Simulation summary

formula	symmetry	functional	remark	result
Mg2Zn2SnPbO8	C2/m	MS0	doubtful	harmonic mean of the directional hole effective masses 2.116 m_0
Cs$_{2}$Sn$_{2}$PSb	P3m1	SOGGA11	-	harmonic mean of the directional hole effective masses 0.205 m_0; modulus of rigidity (Hill average) 10.54 GPa; Young's modulus (Voigt–Reuss–Hill average) 25.82 GPa; elastic stiffness coefficient c$_{11}$ 31.19 GPa; elastic stiffness coefficient c$_{12}$ 8.99 GPa